r2SCAN meta-GGA gives monoclinic Sc6Sb5Se(131) (#12) (top layer Sc6Sb5Se, then Sc6Sb5Se) an E_surf of 0.5 J/m^2.

r²SCAN with HSE06 band edges predicts that Si vacancy in Zn2SnSiN4 (Pmn21) has a trap level Et − Ev (+2/+1) of 1.34 eV, a trap depth Ec − Et (+2/+1) of 1.21 eV, a trap level Et − Ev (+1/0) of 1.68 eV, a trap depth Ec − Et (+1/0) of 0.88 eV, a trap level Et − Ev (0/-1) of 2.42 eV and a trap depth Ec − Et (0/-1) of 0.13 eV.

r2SCAN meta-GGA predicts that a neutral vanadium vacancy defect (Va(V)) in cubic Mn2VAl (#225) (under vanadium-rich conditions) has a formation energy of 2.5 eV.

r2SCAN meta-GGA predicts that monoclinic SnSi2O6(110) (#15) (top layer O, then SnO, from the bulk band edges) has an IP of 7.8 eV.